Computed values

gaseous Se(NH2), name: amidoselenium by binary-encounter-Bethe (BEB) theory on G0W0 levels//ωB97X-D3(BJ) (remark: this method missed its lab check) -> peak total electron-impact ionization cross section 7.48 Å²
Ge(001)-2x1:H, reaction Ge2H6(g) + H* → GeH3* + GeH4(g) (exchange with a surface group; the molecule's Ge atom gives one of its own H atoms to the leaving group, and takes the surface's) at a surface Sn atom next to Ge, 2.56 nm² slab cell by ωB97M-V//r2SCAN+rVV10 (remark: not checked against measurements; a lower path may exist; the path's product lies well above the lowest) -> reverse barrier (from the adsorbed products) 0.68 eV
V_O–S complex near the a-HfO2/a-SiO2 interface, within non-crystalline HfO2, 0.3 Å from interface no. 1 by HSE06 (remark: one site in one model; this method missed its lab check) -> isotropic Hf-177 hyperfine coupling of the atom with the most spin (charge state -1) -37.7 MHz
gaseous IrCp(CO)(thf), name: carbonyl(cyclopentadienyl)(tetrahydrofuran)iridium by G0W0@ωB97X-D3(BJ)//ωB97X-D3(BJ) (remark: not checked against measurements) -> binding energy of occupied level 13 (counted from the highest, with levels of like energy grouped) 13.9 eV, binding energy of occupied level 14 (counted from the highest, with levels of like energy grouped) 14.6 eV, binding energy of occupied level 15 (counted from the highest, with levels of like energy grouped) 15.1 eV, binding energy of occupied level 16 (counted from the highest, with levels of like energy grouped) 15.1 eV, binding energy of occupied level 17 (counted from the highest, with levels of like energy grouped) 16.2 eV, binding energy of occupied level 18 (counted from the highest, with levels of like energy grouped) 17.5 eV
hexagonal La2O3 [P-3m1], Hf on La's site next to a vacancy of O, in its lowest form at each charge by HSE06 (remark: not checked against measurements) -> lowest principal value of the elastic dipole (positive if it expands the crystal) (charge +1, Fermi level at the valence band top) -5.6 eV, middle principal value of the elastic dipole (positive if it expands the crystal) (charge +1, Fermi level at the valence band top) -4.0 eV, highest principal value of the elastic dipole (positive if it expands the crystal) (charge +1, Fermi level at the valence band top) 0.7 eV
gaseous SiF(OEt), name: ethoxofluorosilicon by binary-encounter-Bethe (BEB) theory on Hartree-Fock orbitals with an ωB97M-V threshold (remark: this method missed its lab check) -> peak total electron-impact ionization cross section 10.1 Å²
otherwise clean InN(10-10), reaction In(CH3)3(g) + NH2* → NH(In(CH3)2)* + CH4(g) (exchange with a surface group; the two bonds swap partners) at a surface In atom, a neighbouring N bears H, 1.61 nm² cell by transition-state theory on r2SCAN+rVV10 (remark: not checked against measurements; other bonds change too; the surface rearranged as it relaxed) -> log10 of the rate of crossing the barrier in s⁻¹ (from the gas at 1 Torr, per free site, 550 °C) 4.1, log10 of the rate of crossing the barrier in s⁻¹ (from the gas at 1 Torr, per free site, 700 °C) 3.5
F-modified Al(100) (6.3 F nm⁻² added to the bare surface), recoil ejection of F from the surface, outermost F atom with 1 F-Al bond to the surface, recoil along the outward surface normal, 1.27 nm² cell, 0 K by r2SCAN molecular dynamics (remark: not checked against measurements) -> outward kinetic energy left to the F once it has escaped (estimated after a recoil of 8.199 eV) 0.20 eV, outward kinetic energy left to the F once it has escaped (estimated after a recoil of 10.36 eV) 2.66 eV
O occupying an interstitial site under the Si-terminated (021) face of C49-TiSi2, axes a < c < b, the most weakly bound atom of an adsorbed layer of 9.8 O atoms/nm² (8 per cell), with the others left on the surface, most stable site 2.37 to 4.73 Å deep by rev-vdW-DF2 (remark: the real surface would probably be partly covered by its own adatoms; the layer reconstructs the surface, and other reconstructions may be lower; a whole plane shifted sideways, so it may depend on the slab's size) -> height of O above the clean surface's top atoms -3.72 Å, distance from O to the nearest Si 1.69 Å, distance from O to the nearest Ti 1.99 Å, distance from O to the nearest other O of the layer 4.49 Å, Bader charge of O -1.63 e
amorphous In-Ga-Zn oxide (In:Ga:Zn = 3:2:1), In atom (bonded to 6 O at 2.11 to 2.36 Å), defect-free, quenched sample 5 by LAK on r2SCAN geometries (remark: such values missed their lab check, which had only other elements; a learned potential made the glass) -> quadrupole coupling C_Q of ¹¹⁵In 130 MHz
a shorted capacitor of polar (Pca21) Hf0.5Zr0.5O2 (001) between W(110) electrodes, 8 cation planes thick, ordered alloy, bcc W strained to fit the film, abrupt single-domain model, polarization counted from cubic fluorite, polarized from bottom to top, with one added H atom between cation planes 4 and 5 from the bottom, one per 79 Å², neutral cell by PBEsol on r2SCAN+rVV10 geometries (remark: not checked against measurements) -> formation energy of the added H (relative to H2 at 0 K, uncorrected) 0.85 eV
Mo-doped cubic SrTiO3 (Pm-3m) with 12.5% of the Ti sites substituted (2.1×10²¹ cm⁻³), without spin-orbit coupling, periodic arrangement of neutral dopant atoms, undoped bulk r2SCAN cell dimensions by LAK on r2SCAN geometries (remark: not checked against measurements; its carriers are neither clearly free nor bound) -> shift of the valence band edge on doping (aligned at the host's cores) -0.107 eV, spectral weight kept by the valence band edge 100 %, share of the valence band edge on Mo 0.0 %, spin splitting of the valence band edge (minority minus majority) 0.004 eV
the reaction Ir(acac)2* → Ir(CH3C(O)CHC(CH2)O)(acac)* + H* on Ir(100), acac: acetylacetonate by rev-vdW-DF2 (remark: the barrier may be far too high, as the path may not begin at the reactant's lowest pose) -> C-H distance in the transition state (breaking bond) 1.29 Å, magnitude of the transition state's imaginary frequency (rigid slab) 288 cm-1, net Bader charge on the adsorbate in the transition state -0.20 e, zero-point correction to the forward barrier -0.03 eV
a-La2O3/a-HfO2 interface with a nearby oxygen vacancy, z = 5.4 Å into a-HfO2 (z = 0 at interface 1), bonding neighbors: 3 Hf by HISS (remark: one site in one model; the glass itself may hold the carrier; not converged with the cell's size; a lower structure may be missing; the same calculation in HSE06 missed its lab check) -> transition level above valence band of amorphous La2O3 (+2/0) 4.40 eV
Si-I, Te on a lattice site (Te(Si)), charge-neutral by HSE06 (remark: rough, as its electronic state depends on the k-points) -> distance from Te to Si (the 4 nearest Si) 2.65 Å
Tb-doped tetragonal (P42/nmc) HfO2 with Tb on 12.5% of cation sites and compensating vacancies on 3.12% of O sites, cell and ions relaxed to zero stress, single Hf28Tb4O62 SQS cell by HSE06 on r2SCAN+rVV10 geometries (remark: the same calculation in r2SCAN+rVV10 missed its lab check; the tetragonal cell is distorted, and is tetragonal only on average) -> energy relative to the polar Pca21 phase -11.3 meV per formula unit